First-principles data

Q: What does r2SCAN give for Mn7Se8 in C2/m?
A: The shear modulus μ is 20 GPa and the tensile modulus is 53 GPa.

Task: estimate the r2SCAN result for Mn2FeS3 in P4/nmm.
Answer: density 4.16 g/cm3, energy relative to competing phases 73 meV atom⁻¹, crystal binding energy relative to isolated atoms 4.19 eV per atom and electronic density of states at the Fermi level N(EF) 0.37 per eV per atom

Task: estimate the r2SCAN+U result for Ni2Rh2O5 in P321.
Answer: volume per atom 10.1 Å3/atom

Task: estimate the r2SCAN+U result for Sr3MnO5 in P4/mmm.
Answer: ΔHf -2.80 eV per atom

Task: estimate the r2SCAN result for Ag2Zn3O4 in Pmmm.
Answer: volume per atom 13.0 Å3/atom

Task: estimate the r2SCAN+rVV10 result for MgCO3·5H2O in P-1.
Answer: shear modulus μ 18 GPa and tensile modulus 47 GPa

Q: What does r2SCAN give for LuFe4Si2 in Pnnm?
A: The density is 7.86 g/cm3, the crystal binding energy relative to isolated atoms is 5.01 eV per atom and the electronic density of states at the Fermi level N(EF) is 0.419 per eV per atom.

Task: estimate the r2SCAN result for Ta2Zn4N in P63/mmc.
Answer: net spin moment 0.00 Bohr magnetons per atom

Task: estimate the PBEsol result for a (0001)-oriented surface of Cr2GeC in P63/mmc (no spin).
Answer: surface formation energy 2.13 J/m²

Q: What does r2SCAN+rVV10 give for TiVO4(NO3) in P63mc?
A: The ΔHf is -1.82 eV per atom.

Task: estimate the r2SCAN result for GdB2C in Pmma.
Answer: density 6.89 g/cm3, energy relative to competing phases 59 meV atom⁻¹, crystal binding energy relative to isolated atoms 6.50 eV per atom and electronic density of states at the Fermi level N(EF) 0.26 per eV per atom

Q: What does r2SCAN+rVV10 give for PdCrSe3 in P3?
A: The density is 6.48 g/cm3, the energy relative to competing phases is 33 meV atom⁻¹, the crystal binding energy relative to isolated atoms is 3.82 eV per atom and the electronic density of states at the Fermi level N(EF) is 0.33 per eV per atom.